DFT results

- SiI4* → SiI3* + I* on Mo(321): optB88-vdW//rev-vdW-DF2 (remark: the same calculation in rev-vdW-DF2 missed its lab check; it probably has a faster way to split; no saddle, as the path falls straight to the products; a reactant or product has no intact minimum; further bonds break past the saddle) energy of the proposed path's top relative to the gas-phase reactant -5.15 eV
- a-InGaZnO4 (cooling rate 270 K/ps), O atom (bonded to 1 In and 3 Ga; to 1 In and 2 Ga without the defect; 2.83 Å from the defect) at an O vacancy holding one H (charge +1; as H on metal; the missing O was bonded to 1 In and 2 Ga; nearest metals Ga at 1.8 Å, Ga at 2.0 Å, In at 2.5 Å, In at 3.2 Å and Zn at 3.2 Å): r2SCAN meta-GGA (remark: such values missed their lab check; a learned potential made the glass; includes a lasting rearrangement of the glass; the sign means little, as η is near 1) quadrupole coupling C_Q of ¹⁷O 3.93 MHz, field-gradient asymmetry η 0.98
- bare W(110), Cl atom (bonded to 3 W of the surface) of reacted HCl (split into Cl (on W) and H (on W)), coverage 0.88 per nm²: RPBE ΔSCF on r²SCAN+rVV10 geometries (remark: not checked against measurements; other products may be lower) core-level Cl 2p3/2 binding-energy shift (relative to Cl bonded to H in gaseous HCl, after adding the adsorbate-free surface's work function) -3.07 eV
- free-standing (011) slab of polar orthorhombic (Pca21) HfO2 with 8 cation layers, 1 O²⁻ relocated to the positive face from the negative face for every 74 Å², 1 by 2 surface cell, polar direction parallel to c: LDA on r²SCAN+rVV10 geometries (remark: not checked against measurements; rough, as the bare film leaves this phase) energy change from the bare film (per pair of charges put on the faces, negative if favorable) 2.079 eV
- thermal ALD of RhAl on Al/Rh-terminated RhAl(110) using Rh(CH2CHCH2)(CO)2 and then Al(C2H5)3, doses: 10 Pa for 2 s then 100 Pa for 10 s, with 5 s purges: a mean-field microkinetic model on rev-vdW-DF2 (worse than guessing on published processes) (remark: this model missed its lab check; the model has no sink for the precursor's carbon, so any that stays limits growth; no growth of RhAl, with solid C favoured; that may be false, as this functional puts deposition too far uphill; the co-reactant alone keeps depositing its own metal; not yet steady) net Al growth per cycle (400 °C) 0.065 atoms/nm², net Rh growth per cycle (400 °C) 0.048 atoms/nm²
- (001)-oriented anatase TiO2 after surface hydroxylation (4.7 × 10¹⁴ terminal OH groups/cm²), C atom (in C2F3O2; bonded to 3 F and C) of the adsorbed product of the step OH* + CF3COOH → O2CCF3* + H2O, surface coverage 0.78 nm⁻²: PBEsol ΔSCF on r²SCAN+rVV10 geometries (remark: not checked against measurements; the real surface's full reconstruction is left out; the product may have lower forms) core-level C 1s binding-energy shift (relative to C bonded to 3 F and C in gaseous CF3COOH) -1.56 eV
- vacuum-separated ZrO2 (-111) slab containing 5 cation layers and constructed from the monoclinic structure (space group P21/c), each face with 4 extra O in peroxide form per 44 Å² surface cell: one-shot HSE06 on r²SCAN+rVV10 orbitals and geometries (remark: not checked against measurements) surface energy (mean of both faces, relative to the crystal and free O2 at 0 K) 2.17 J/m2, energy relative to the bulk monoclinic (P21/c) phase and free O2 at 0 K 602.6 meV per cation, energy change from the bare film (per O added as a peroxide, taking up O2, negative if favorable) 0.784 eV, change in ionisation energy from the bare film (from the bulk band edge, mean of both faces) 1.65 eV
- adsorbate-free Cu(111) surface, ordered monolayer of the alkyne C8H6 (R-C≡CH → RCC* + ½ H2, R = phenyl): r²SCAN+rVV10 on rev-vdW-DF2 geometries (remark: not checked against measurements; a small difference, which magnifies errors) reaction energy per added molecule (on going from 3.64 to 4.55 per nm², negative if favourable) -1.4 eV, reaction energy per added molecule (on going from 4.55 to 5.21 per nm², negative if favourable) -0.7 eV
- gaseous AuF2, name: gold difluoride: ωB97M-V//ωB97X-D3(BJ) (remark: not checked against measurements; includes a large, rough spin-orbit shift) adiabatic electron affinity 4.23 eV
- a-Si:H with C_H = 10 at.% (simulation cell: H12Si108), one NH3 molecule, bottleneck in one amorphous cell, ringed by 12 Si atoms, centred 2.25 Å from the closest atom of the unperturbed matrix, shortest contact d(H–H) = 1.79 Å: r²SCAN+rVV10 (remark: a learned potential made the glass; bonds of the glass change; for the intact gas, which may also react with the glass; another electronic state may be lower; a lower path may be missing) length of the hop over the barrier 4.4 Å, largest net move of an atom of the glass in the hop over the barrier 2.3 Å, barrier of that single hop from its shallower side (at coarser settings) 2.32 eV, barrier of that single hop from its deeper side (at coarser settings) 2.83 eV
- gaseous Ru(PH3)⁻, anion of: (phosphine)ruthenium: ωB97M-V//ωB97X-D3(BJ) (remark: a ground state's spin is unsure; spin-contaminated) ground-state spin multiplicity 2
- Cl–H bond scission in adsorbed HCl on Rh(111) with a Cl precoverage of 4.0 × 10^14 cm⁻², simulation cell of 1.01 nm² in the surface plane: harmonic transition-state theory on RPBE//rev-vdW-DF2 (remark: any barrier to entering the layer is left out; the saddle is mainly another motion than the bond's breaking) log10 of the reaction probability per collision from the gas (300 °C, if the layer doesn't block it) -4.7
- C dangling bond (backed by three Si) with N in place of the C near the interface of Al2O3 on 4H-SiC(0001), C-face (000-1) 4H-SiC under study at interface 2 with Al2O3, defect depth 1.1 Å in the 4H-SiC: r2SCAN meta-GGA (remark: one site in one model; not checked against measurements) passivation reaction energy (negative if exothermic) exchanging atoms with N2 molecules and graphite (Fermi level at mid-gap of 4H-SiC) -2.94 eV
- freestanding (11-20)-oriented film of wurtzite ZnO (P63mc, 10 cation layers thick), bare slab subjected to a biaxial strain of -2%: r²SCAN on r²SCAN+rVV10 geometries (remark: not checked against measurements) surface energy (mean of both faces, relative to the equally strained crystal) 1.23 J/m2, energy relative to the bulk wurtzite (P63mc) phase without strain 228.1 meV per cation, energy of the equally strained crystal that it was cut from relative to the bulk wurtzite (P63mc) phase without strain 13.4 meV per cation, magnitude of the difference between its faces' vacuum levels 0.02 eV
- the reaction Hacac* → acac* + H* on Si-terminated IrSi(011) (axes b < a < c), Hacac: acetylacetone (enol), acac: acetylacetonate: harmonic transition-state theory on optB88-vdW//rev-vdW-DF2 (remark: the same calculation in rev-vdW-DF2 missed its lab check on barriers) log10 of the forward rate constant in s⁻¹ (200 °C) 10.0, log10 of the forward rate constant in s⁻¹ (300 °C) 10.5, log10 of the forward rate constant in s⁻¹ (400 °C) 10.9, log10 of the backward rate constant in s⁻¹ (300 °C, per site at unit coverages) 7.1, log10 of the reaction probability per collision from the gas (300 °C) 0.0
- 180-degree domain wall lying in (010) in ferroelectric Pca21 Hf0.500Zr0.500O2, tetragonal distortion pattern preserved across the wall, polar layers aligned, single random configuration of 216 sites: HSE06 on r²SCAN+rVV10 geometries (remark: not checked against measurements) wall energy 311 mJ/m², mean barrier for the wall to move one step, held flat (with oxygen staying in its cation tetrahedron) 42 mJ/m²
- an O vacancy holding two H in amorphous In-Ga-Zn oxide (In:Ga:Zn = 10:1:1): DD-PBE0 (remark: a learned potential made the glass; not checked against measurements) standard deviation over sites of the transition level (+2/0) 0.17 eV, standard deviation over sites of the transition level (+2/0, after any downhill hop at each charge) 0.25 eV
- diamond cubic Si (Fd-3m), Y on Si's site, charge 0, spin 1/2, about C1 symmetry, nucleus: Si with 3 Si at 2.32 to 2.35 Å and 1 Y at 2.80 Å, part of the defect and with the most spin: DD-PBE0 on HSE06 geometries (remark: sensitive to the k-mesh; rough, as it's sensitive to the k-mesh; the isotropic part lacks core polarization) isotropic ²⁹Si hyperfine coupling a -230 MHz, axial ²⁹Si hyperfine coupling b (A∥ = a + 2b) -31.9 MHz
- α-alumina, Rh_i, net spin moment: 0 μB for charge -1, 1 μB for charge -2: DD-r²SCAN (remark: the same atoms are lower as another defect) mass-weighted displacement ΔQ between the charge states (-1/-2) 3.95 amu^½ Å, largest displacement of an atom between the charge states (-1/-2) 0.31 Å
- Cl substituting for Co at the coincidence interface of Si-terminated CoSi2(111) with N-terminated wurtzite AlN(000-1), on the most strongly compressed Co site, 1.10 nm²/solute, 9:13 matched surface cells, rotated 13.9°, AlN strained by 0.7%/0.7%: r2SCAN meta-GGA (remark: not checked against measurements; an idealized interface, with no sites tried inside the AlN) segregation energy from a substitutional site in bulk CoSi2 (negative if bound) -0.46 eV
- the reaction C2H2* → 2 CH* on Al/Co-terminated CoAl(110): r²SCAN+rVV10//rev-vdW-DF2 (remark: the same calculation in rev-vdW-DF2 missed its lab check; the slab's lower magnetic state isn't used) activation barrier from the adsorbed reactant 1.71 eV, energy of the transition state relative to the gas-phase reactant -1.77 eV
- hydroxylated low-cristobalite SiO2(101) with 4.9 non-geminal silanols per nm², etch step (*O)3SiF + HCl(g) → (*O)2SiClF + *OH (HCl breaking the Si-O back bond), lateral cell area of 1.63 nm²: ωB97M-V//r²SCAN+rVV10 with a CCSD(T) cluster correction (remark: r2SCAN+rVV10 missed its lab check on barriers) activation barrier (from the adsorbed state) 1.74 eV, transition-state energy (relative to the separated reactants) 1.31 eV, reverse barrier 0.40 eV
- the aqueous conversion of [Fe(C10H12N2O8)(H2O)]⁻ (pentagonal bipyramidal, sextet, ligand bound by 2 amine N and 4 carboxyl O) to [Fe(C10H12N2O8)]⁻ (octahedral, sextet, ligand bound by 2 amine N and 4 carboxyl O), balanced by liquid water; ligand, in any protonation state: ethylenediaminetetraacetate: ωB97M-V/SMD//B3LYP-D4 with no outer waters (remark: not checked against measurements; a ligand is largely a radical, so the oxidation state is only formal) standard Gibbs energy change at 25 °C -5.4 kJ/mol
- monoclinic Hf0.5Zr0.5O2, space group P21/c, doped with aluminum (6.25% of cation sites) and containing 1.56% compensating oxygen vacancies, lattice-matched to the polar phase's (111) plane under +2% biaxial strain, own minimum-energy orientation, cation disorder from a single Hf15Zr15Al2O63 SQS: r²SCAN+rVV10 (remark: not checked against measurements) mean static permittivity (at fixed strain) 20.6, static permittivity normal to the film (at fixed strain, with its long axis at about 55° to the film's normal, its twofold axis at about 55° to the film's normal and the normal within its obtuse angle) 19.6, mean optical permittivity 4.77, lowest principal static permittivity (at fixed strain) 17.0, middle principal static permittivity (at fixed strain) 20.3, highest principal static permittivity (at fixed strain) 24.4